DFT (PBEsol) run on Sc₄Ga₂O, (100)-oriented film, roughly 8 angstroms thick, using the ordered phase's crystallographic axes, outermost scandium atoms replaced by yttrium finished: mean NN distance = 2.408 Å, thickness between the outermost atoms = 7.176 Å, minimum distance d_min from a substitution site to any atom in the rest of the slab = 2.144 Å
r2SCAN meta-GGA run on LaCuRhGe₂ (1 0 0) surface (space group I-4m2, tetragonal), thickness t = 6.3 Å finished: mean NN distance = 2.523 Å, film thickness (nucleus to nucleus) = 4.725 Å, minimum nearest-neighbour distance = 2.365 Å
r2SCAN meta-GGA run on Mg₈Ga (0 0 1) surface (space group I4/mmm, tetragonal), thickness t = 4.4 Å finished: mean NN distance = 2.890 Å, film thickness (nucleus to nucleus) = 2.453 Å, minimum nearest-neighbour distance = 2.797 Å
DFT (PBEsol) run on VPd₂, (100)-oriented film, roughly 12 Å in thickness, outermost Pd sites occupied by Pt finished: mean NN distance = 2.565 Å, thickness between the outermost atoms = 10.72 Å, minimum distance d_min from a substitution site to any atom in the rest of the slab = 2.551 Å
HSE06 hybrid DFT run on Ag₂SnSSe₂ (0 1 0) surface (space group Cmc2₁, orthorhombic), thickness t = 10.9 Å finished: mean NN distance = 2.498 Å, film thickness (nucleus to nucleus) = 9.034 Å, minimum nearest-neighbour distance = 2.308 Å
DFT (PBEsol) run on MnFe₃Co₃ (11-20) surface (space group R3m, rhombohedral), thickness t = 4.9 Å (remark: doubtful) finished: mean NN distance = 2.335 Å, film thickness (nucleus to nucleus) = 3.900 Å, minimum nearest-neighbour distance = 2.264 Å
r2SCAN+D3(BJ) run on ScSb3Se4Te2 (space group Cm), sheet, 2 layers finished: mean NN distance = 2.786 Å, thickness between the outermost atoms = 16.78 Å, mean spacing of neighbouring layers = 9.916 Å
r2SCAN meta-GGA run on CaNiSi₂ (0 0 1) surface (space group Cmcm, orthorhombic), thickness t = 3.9 Å finished: mean NN distance = 2.435 Å, film thickness (nucleus to nucleus) = 2.222 Å, minimum nearest-neighbour distance = 2.233 Å
DFT (PBEsol) run on NpAsS (1 0 0) surface (space group P4/nmm, tetragonal), thickness t = 7.6 Å finished: mean NN distance = 2.623 Å, film thickness (nucleus to nucleus) = 5.812 Å, minimum nearest-neighbour distance = 2.599 Å
HSE06 hybrid DFT run on HgP₂ (1 0 0) surface (space group Pna2₁, orthorhombic), thickness t = 14.7 Å finished: mean NN distance = 2.284 Å, film thickness (nucleus to nucleus) = 12.61 Å, minimum nearest-neighbour distance = 2.169 Å
DFT (PBEsol) run on Mn2FeCo (space group I-4m2), (100) surface, 6.9 Å film (remark: doubtful) finished: mean NN distance = 2.365 Å, film thickness (nucleus to nucleus) = 5.278 Å, minimum nearest-neighbour distance = 2.295 Å
r2SCAN meta-GGA run on CaAu2Si2 (space group I4/mmm), (100) surface, 8.6 Å film finished: mean NN distance = 2.565 Å, film thickness (nucleus to nucleus) = 6.709 Å, minimum nearest-neighbour distance = 2.333 Å
r2SCAN meta-GGA run on strontium nickelate (0 0 1) surface (space group Pnma, orthorhombic), thickness t = 10.7 Å finished: mean NN distance = 1.943 Å, film thickness (nucleus to nucleus) = 10.22 Å, minimum nearest-neighbour distance = 1.718 Å
r2SCAN meta-GGA run on Co5Pd3 (space group R3m), (11-20) surface, 3.9 Å film finished: mean NN distance = 2.386 Å, film thickness (nucleus to nucleus) = 2.802 Å, minimum nearest-neighbour distance = 2.151 Å
r2SCAN meta-GGA run on Y₅SbBi₄ (1 1 0) surface (space group I4/m, tetragonal), thickness t = 13.9 Å finished: mean NN distance = 3.059 Å, film thickness (nucleus to nucleus) = 12.99 Å, minimum nearest-neighbour distance = 2.954 Å
r2SCAN meta-GGA run on rutile VO2 (space group P42/mnm), (100) surface, 9.1 Å film finished: mean NN distance = 1.837 Å, film thickness (nucleus to nucleus) = 8.761 Å, minimum nearest-neighbour distance = 1.744 Å
DFT (PBEsol) run on BaPd₂GaSb (1 0 0) surface (space group P4/nmm, tetragonal), thickness t = 9.3 Å finished: mean NN distance = 2.680 Å, film thickness (nucleus to nucleus) = 7.654 Å, minimum nearest-neighbour distance = 2.472 Å
r2SCAN meta-GGA run on Zr₄CSb₂As (11-20) surface (space group P-3m1, trigonal), thickness t = 5.4 Å finished: mean NN distance = 2.523 Å, film thickness (nucleus to nucleus) = 4.344 Å, minimum nearest-neighbour distance = 2.227 Å
DFT (PBEsol) run on Y₄Sc₃ (1 0 0) surface (space group I4/mmm, tetragonal), thickness t = 8.5 Å finished: mean NN distance = 3.184 Å, film thickness (nucleus to nucleus) = 6.799 Å, minimum nearest-neighbour distance = 3.009 Å
DFT (PBEsol) run on RuSbP (space group Pmn21), (110) surface, 10.6 Å film finished: mean NN distance = 2.375 Å, film thickness (nucleus to nucleus) = 8.949 Å, minimum nearest-neighbour distance = 2.225 Å
DFT (PBEsol) run on TaW₃, (010)-oriented film, film thickness ~9 Å, {110}-oriented with respect to the parent cubic axes, Nb in place of the outermost Ta finished: mean NN distance = 2.691 Å, thickness between the outermost atoms = 6.807 Å, minimum distance d_min from a substitution site to any atom in the rest of the slab = 2.743 Å
r2SCAN meta-GGA run on Ca₅Zn₄Ge (1 1 0) surface (space group P4/mmm, tetragonal), thickness t = 7.6 Å finished: mean NN distance = 3.066 Å, film thickness (nucleus to nucleus) = 5.241 Å, minimum nearest-neighbour distance = 2.990 Å
r2SCAN meta-GGA run on hexagonal close-packed barium (0001) surface, thickness t = 7.1 Å finished: mean NN distance = 4.387 Å, film thickness (nucleus to nucleus) = 3.531 Å, minimum nearest-neighbour distance = 4.387 Å
HSE06 hybrid DFT run on Ba₂NbN₃ (0 0 1) surface (space group C2/c, monoclinic), thickness t = 19.7 Å finished: mean NN distance = 2.182 Å, film thickness (nucleus to nucleus) = 18.21 Å, minimum nearest-neighbour distance = 1.849 Å